First-principles data

At the r2SCAN level, the (502) SrPdSi surface [P213] shows a surface energy of 1.1 J/m2.
At the r2SCAN level, Cr2Mo3N6 [Cm] shows a shear modulus of 197 GPa and a Young's modulus of 478 GPa.